compound	case	functional	remark	result
(100) silicon with a 2×1 dimer reconstruction and every dimer atom singly H-terminated	etch step (*O)2(*SiH)SiF + HF(g) + H2O(g) → (*O)(*SiH)SiF2 + *OH + H2O(g) (HF breaking the Si-O back bond, with H2O as the proton's relay; O inserted in two of its back bonds), 1.18 nm² cell	HSE06-D3(BJ)//r2SCAN+rVV10	not checked against measurements	pre-reaction coadsorption energy of the two molecules (negative values indicate binding) -0.80 eV; net energy change from isolated reactants to isolated products -0.43 eV; energy of the adsorbed products relative to the separated reactants -0.72 eV; desorption energy of the gas-phase product 0.29 eV
α-cristobalite SiO₂(101) surface with 4.9 single silanols/nm²	etch step (*O)3SiCl + HF(g) + H2O(g) → (*O)2SiClF + *OH + H2O(g) (HF breaking the Si-O back bond, with H2O as the proton's relay), 1.63 nm² cell	HSE06-D3(BJ)//r2SCAN+rVV10 with a ωB97M-V cluster correction	not checked against measurements	pre-reaction coadsorption energy of the two molecules (negative values indicate binding) -1.26 eV; net energy change from isolated reactants to isolated products 0.28 eV; energy of the adsorbed products relative to the separated reactants -0.18 eV
H-terminated Si₀.₅Ge₀.₅(100)-(2×1) surface with one H per dimer atom	etch step (*Ge)(*GeH)(*Si)SiH + HF(g) + HF(g) → (*Ge)(*GeH)(*Si)SiF + HF(g) + H2(g) (HF replacing H, with a second HF as the proton's relay), at a site where one Si atom starts bonded to H at 1.49, Si at 2.36, Ge at 2.40, Ge at 2.45 Å, 1.22 nm² cell	ωB97M-V//r2SCAN+rVV10 with a CCSD(T) cluster correction	not checked against measurements; one random arrangement of the alloy	ΔEco-ads of the two molecules prior to reaction (negative means binding) -0.45 eV; energy of reaction between the separated reactants and the separated products -0.93 eV; reaction energy before product desorption, relative to the separated reactants -1.34 eV; total desorption energy of both gaseous products 0.41 eV
β-Si₃N₄(101̄0) with surface group densities of 4.5 nm⁻² for NH₂ and 4.5 nm⁻² for NH	etch step (*N)3Si(NH2) + HF(g) + HF(g) → (*N)2SiF(NH2) + *NH + HF(g) (HF breaking the Si-N back bond, with a second HF as the proton's relay), 1.32 nm² cell	r2SCAN+rVV10	not checked against measurements; a lower adsorbed state, with the proton already passed, may exist; a proton is already shared or passed in the adsorbed state	pre-reaction coadsorption energy of the two molecules (negative values indicate binding) -1.98 eV
hydroxylated anatase-phase TiO₂(001) at a terminal OH density of 4.7 nm⁻²	etch step *Ti + *OH + HCl(g) + H2O(g) → *Ti-Cl + H2O(g) + H2O(g) (HCl turning OH into H2O, with H2O as the proton's relay), 1.28 nm² cell	ωB97M-V//r2SCAN+rVV10	not checked against measurements	ΔEco-ads of the two molecules prior to reaction (negative means binding) -0.94 eV; energy of reaction between the separated reactants and the separated products -0.06 eV; reaction energy before product desorption, relative to the separated reactants -1.45 eV; total desorption energy of both gaseous products 1.39 eV
(111) surface of germanium with every outermost atom terminated by a single hydrogen atom	etch step (*Ge)3GeH + H2O(g) + H2O(g) → (*Ge)2GeH(OH) + *GeH + H2O(g) (H2O breaking the Ge-Ge back bond, with a second H2O as the proton's relay), 1.25 nm² cell	HSE06-D3(BJ)//r2SCAN+rVV10	not checked against measurements	pre-reaction coadsorption energy of the two molecules (negative values indicate binding) -0.47 eV; net energy change from isolated reactants to isolated products 1.04 eV; energy of the adsorbed products relative to the separated reactants 0.77 eV; desorption energy of the gas-phase product 0.26 eV
non-crystalline Al₂O₃ bearing 7.2 fluorine atoms per nm²	etch step *AlF2 + *O + HF(g) + H2O(g) → *AlF2-F + *O-H + H2O(g) (HF splitting its H-F bond over AlF2 and O, with H2O as the proton's relay), at a site with one Al that starts bonded to F at 1.65, F at 1.72, O at 1.79 and O at 1.82 Å, 1.11 nm² cell	RPBE//r2SCAN+rVV10	not checked against measurements; one patch of a glass that a learned potential made; one site of one small amorphous model; the surface is metastable, as it has a lower form	pre-reaction coadsorption energy of the two molecules (negative values indicate binding) -1.53 eV
GaN(10-10), with one F on each top Ga and one H on each top N	etch step *GaF + *N + HF(g) + H2O(g) → *GaF-F + *N-H + H2O(g) (HF splitting its H-F bond over GaF and N, with H2O as the proton's relay), 0.99 nm² cell	r2SCAN+rVV10	not checked against measurements	ΔEco-ads of the two molecules prior to reaction (negative means binding) -1.35 eV; energy of reaction between the separated reactants and the separated products 0.14 eV; reaction energy before product desorption, relative to the separated reactants 0.73 eV